OFR2 run on chalcopyrite CuInS2, Ir(Cu) center, 1 in 8 (remark: doubtful: it includes the strain energy of another functional's geometry) finished: substitution energy = 2.80 eV
SCAN+rVV10 run on monoclinic Cl2H8MnN4 (C2/m), C(N) center, 1 in 12 (remark: doubtful: it includes the strain energy of another functional's geometry) finished: substitution energy = 0.81 eV
r2SCAN run on orthorhombic CuO6Ta2 (Imm2), Ti(Ta) center, 1 in 8 finished: substitution energy = 1.68 eV
r2SCAN+rVV10 run on YCo2In (Pmma), Cd substituting for In, 1 in 8 (remark: doubtful: it includes the strain energy of another functional's geometry) finished: substitution energy = 0.24 eV
BEEF-vdW run on tetragonal Ge3Ni2Zr (I4/mmm), Sn(Ge) center (7-fold site), 1 in 12 (remark: doubtful: it includes the strain energy of another functional's geometry) finished: substitution energy = 0.52 eV
r2SCAN run on hexagonal Mg15Y (P-6m2), Cd(Mg) center (site 1 of 5), 1 in 45 finished: substitution energy = -0.23 eV
vdW-DF3-opt2 run on cubic InN, F(N) center, 1 in 16 finished: substitution energy = -2.05 eV
SevenNet-l3i5 (machine-learned potential) run on tetragonal As2Rh5Y2 (P4/mmm), Ag(Rh) center (14-fold site), 1 in 20 finished: substitution energy = 0.37 eV
PBEsol run on monoclinic Ca2SrZn9 (C2/m), Hg(Zn) center (site 3 of 3), 1 in 27 finished: substitution energy = -0.25 eV
r2SCAN run on Mg2ZnWO6 (R3), Au substituting for Mg (site 2 of 2), 1 in 8 finished: substitution energy = 8.05 eV
PET-OMat-S (machine-learned potential) run on rhombohedral CaGe2P2 (R-3m), Sb(Ge) center, 1 in 14 (remark: doubtful: it includes the strain energy of another functional's geometry) finished: substitution energy = 0.57 eV
PBEsol run on Sc3ZnN2 (P63/mmc), In substituting for Zn, 1 in 8 finished: substitution energy = -0.86 eV